α-cristobalite SiO2(101) with 4.9 single silanols per nm², band of the antisymmetric Si-O stretch of O bonded to two Si (one mode per cell) at the reacting site after the step O-SiMe3* + SiCl4 → O-SiCl3* + SiMe3Cl (earlier: SiMe3(NMe2) binds at O-H and loses NMe2 as HNMe2), 1.6 nm² cell by rev-vdW-DF2 (remark: the product may have lower forms) -> mean length of the bonds involved in the stretch 1.626 angstrom